Q: What does revPBE+D3(BJ) give for a freestanding sheet of BiAsSe<sub>2</sub>Te (remark: doubtful)?
A: The E<sub>vac</sub> − E<sub>VBM</sub> is 5.62 eV.

Q: What does HSE06@PBE give for a sheet of SnSSe (+0.75% uniaxial strain in its plane, at right angles to a shortest lattice vector) (remark: doubtful)?
A: The E<sub>vac</sub> − E<sub>VBM</sub> is 6.88 eV.